Computed values

Crystal; Symmetry; Case; Method; Remark; DOS within ~0.2 eV of EF [states/eV per atom]
Ca2MgSr2(1 0 0); I4/mmm, #139; film thickness 4.2 Å; DFT (PBEsol); doubtful; 1.530